Calculated properties

[HSE06 on r2SCAN geometries] amorphous form of InGaZnO4, Zn atom (bonded to 5 O; 2.46 Å from the defect) at interstitial H (charge -1; as a hydroxyl; nearest metals Zn at 2.5 Å, Ga at 2.7 Å, Zn at 2.7 Å, In at 2.8 Å and Zn at 2.8 Å) (remark: such values missed their lab check; a learned potential made the glass; metals trap two of the electrons, and in HSE06 such forms are almost never as stable as charge +1; includes a lasting rearrangement of the glass): quadrupole coupling C_Q of ⁶⁷Zn = -8.8 MHz
[r2SCAN on r2SCAN+rVV10 geometries] amorphous fluorinated silicon oxide (SiOF) with 7 at.% fluorine (simulation cell Si36F8O68), reaction Si-O + NH3 → Si-NH2 + H-O of one molecule with one Si-O bond, single bond of length 1.61 Å chosen for a low saddle-point energy, nearest neighbours 1 F and 3 O for the attacked Si and 2 Si for the leaving O, angle at the latter 135° (remark: not checked against measurements; the glass is a bond-switching model; other bonds change too): energy of the molecule beside the bond before it reacts (relative to the free gas and the empty glass) = -0.23 eV
[scalar-relativistic r2SCAN] free pair of neutral iron and cesium atoms, lowest-energy state found, zero impact parameter, as a function of c.m. collision energy (remark: not checked against measurements): distance of closest approach (at 1000 eV) = 0.624 Å, distance of closest approach (at 3000 eV) = 0.4483 Å
[HSE06 on r2SCAN geometries] In-Ga-O in the amorphous phase (In:Ga at. ratio 1:5), Ga atom (bonded to 4 O; 3.40 Å from the defect) at interstitial H (charge +1; as a hydroxyl; nearest metals Ga at 2.4 Å, Ga at 2.5 Å, In at 2.5 Å, Ga at 2.8 Å and Ga at 2.9 Å) (remark: such values missed their lab check; a learned potential made the glass): quadrupole coupling C_Q of ⁷¹Ga = 22.2 MHz
[HSE06 ΔSCF on r2SCAN geometries] sinoite (disilicon dinitride oxide), nearest-neighbor V_N–O_N pair, charge -2, atom: Si with 2 O at 1.64 to 1.73 Å, 1 N at 1.93 Å and 2 Si at 2.29 to 2.36 Å, 1.6 Å from the defect (remark: such values missed their lab check; the frozen core may make Si's shifts 10 to 20% too large): core-level Si 2p binding-energy shift (relative to the perfect crystal) = -2.68 eV
[HSE06 ΔSCF] amorphous HfO2 on amorphous InGaZnO4, O atom (bonded to 1 Zn at 1.96 Å and 2 Hf at 1.98 to 2.36 Å; 2.1 Å into the amorphous HfO2 from the interface) in a stack (remark: atoms' shifts narrowly missed their lab check; one small model of the interface; the band offset between the layers probably has the wrong sign): core-level O 1s binding-energy shift (relative to the mean line inside the amorphous InGaZnO4) = -1.09 eV
[transition-state theory on r2SCAN+rVV10] amorphous Al2O3 with 7.2 OH/nm², reaction O-H* + MoCl5 → O-MoCl4* + HCl at a full inhibitor layer of ethanol (bound by EtOH + OH* → C2H5O* + H2O; 5.4 per nm²), cell footprint 1.11 nm², gas pressure set to 10 Pa (remark: not checked against measurements; from a constrained structure, not a true saddle; one patch of a glass that a learned potential made; the slab has a lower form; with estimated vibrations): log10 of the prefactor of the reaction from the adsorbed state in s⁻¹ (400 °C) = 13.2, log10 of the rate constant of the reaction from the adsorbed state in s⁻¹ (400 °C) = -1.6
[ωB97M-V//ωB97X-D3(BJ)] gaseous In(SiH3)3, name: tris(silyl)indium (remark: not checked against measurements): vertical ionization energy = 8.81 eV, adiabatic ionization energy = 7.99 eV, vertical electron affinity = 1.13 eV, adiabatic electron affinity = 1.45 eV, anion vertical detachment energy = 2.01 eV
[r2SCAN+rVV10] a free-standing (010) film of 6 cation layers cut from monoclinic (P21/c) Hf0.5Zr0.5O2, Hf and Zr in alternate planes, with 2 × (O replaced by 2 F) on each face per 27 Å² cell (remark: the same calculation in HSE06 missed its lab check; the k-mesh can miss a band edge): ionisation energy (from the bulk band edge, mean of both faces) = 9.05 eV
[r2SCAN+rVV10] bare Ru(0001) surface, C atom (in C6H6N; bonded to H and 2 C, and to Ru of the surface; C-C 1.43 to 1.44 Å, C-surface Ru 2.49 Å; one of 2 alike) of the adsorbed product of the step aniline → NHPh* + H* (aniline dissociates at a bond to H), coverage 0.99 × 10¹⁴ cm⁻² (remark: the product may have lower forms): bond length C-H = 1.09 Å, height above the adsorbate-free surface's top heavy atom = 2.1 Å
[ωB97M-V/SMD//B3LYP-D4] second intermediate in the aqueous cleavage of the Sn-O bond of Sn(OH)3-OZn(OH)(H2O)2 (a cluster model of an oxide of In, Ga, Zn or Sn, such as IGZO or ITO) by HF2⁻, 3 further explicit waters, etchant at 1 mol/L, a path on which the metal first binds the new group; at this point: with the bond whole and a new group other than water on the metal: Sn-O Wiberg bond order (bond to the leaving group) = 0.20, intrinsic atomic orbital charge on the central Sn = 1.97 e, intrinsic atomic orbital charge on the leaving O = -0.78 e, Sn-F Wiberg bond order (new bond) = 0.41
[ωB97M-V//ωB97X-D3(BJ)] the gas-phase ion-pair formation e⁻ + MoHCl2 → MoCl2⁺ + H⁻ + e⁻ (remark: not checked against measurements): thermochemical threshold energy at 0 K = 10.40 eV
[B3LYP-D4/C-PCM] third transition state in the aqueous cleavage of the Si-O bond of Si(OH)2-O in the ring Si(OH)2O(SiH2O)3 (a cluster model of SiO2) by water, 3 further explicit waters, in pure water, associative path; at this point: Si-O breaks and H transfer: Si-O distance (bond to the leaving group) = 1.894 Å, magnitude of the imaginary frequency = 586 cm-1
[r2SCAN+rVV10] hydroxylated monoclinic HfO2(-111) surface with terminal and bridging OH densities of 2.3 and 2.3 nm⁻², respectively, reaction O-H* + HfCp2Cl2 → O-Hf(C5H5)2Cl* + HCl (first ligand exchange), lateral cell area of 1.31 nm² (remark: not checked against measurements; the reference surface relaxed to a lower form; the surface rearranged as it relaxed): reaction energy (from the separated reactants to the separated products) = -0.59 eV, reaction energy (from the separated reactants to the separated products, at the best site found) = -0.72 eV
[DFT (r2SCAN)] NiSi2 (Fm-3m), free-standing 0.62 nm thick (111) film, 6 atomic layers, both faces Si-terminated and cut 0.78 Å above the next Ni layer, with 8 F atoms/nm² adsorbed in an ordered layer on the top face: relaxed interlayer spacing (layers 1 and 2 from the top) = 0.937 Å, relaxed interlayer spacing (layers 2 and 3 from the top) = 0.607 Å, relaxed interlayer spacing (layers 3 and 4 from the top) = 1.666 Å
[RPBE//rev-vdW-DF2] CH2CHC(O)CHCHCHC adsorbed on the Ni(111) surface (remark: the same calculation in rev-vdW-DF2 missed its lab check; close to its periodic image, so may depend on the cell's size): formation energy (against CH4(g), H2O(g) and H2(g)) = 10.25 eV